Calculated properties

Crystal	Case	Theory	Remark	Result
aqueous cleavage of the Si-Ge bond of SiH-Ge at a corner of a ten-atom cage cut from silicon and capped with H, as on a (111) face, with Si elsewhere (a cluster model of SiGe) by HF	microsolvated by 3 extra waters, 1 mol/L etchant, associative route	LC-ωPBE-D3(BJ)/SMD//B3LYP-D4	this method missed its lab check; rough, as its top isn't a saddle; ωB97M-V's barriers for Ge and SiGe are far above those from measured etch rates	Gibbs free energy of activation ΔG‡ at 25 °C for the greatest climb from the reactants or any previously reached minimum 137.8 kJ/mol; log10 k (Eyring, per bond, k in s⁻¹, 25 °C, 1 M etchant) -11.4
amorphous 3:2:1 indium-gallium-zinc oxide	O atom (bonded to 3 In at 2.03 to 2.07 Å), sample 4, generated by quenching, no defect introduced	r2SCAN	such values missed their lab check; a learned potential made the glass	¹⁷O quadrupole coupling constant (C_Q) 5.51 MHz; ηQ 0.22